Simulation summary

| Formula | Space group | Case | Functional | Remark | Result | measured |
|---|---|---|---|---|---|---|
| wurtzite SiC | - | +1.5% biaxial strain in the (0001) plane | GFN1-xTB (tight binding) | - | calculated band gap 2.84 eV | unstrained SiC (2H, P63mc): band gap 3.3 eV (indirect) |
| tetragonal CdLi$_{6}$O$_{4}$ | P4$_{2}$/nmc, tetragonal | on the lattice of Li6ZnO4 | DFT-PBE | doubtful | hole mass (harmonic mean over directions) 1.764 m_e | - |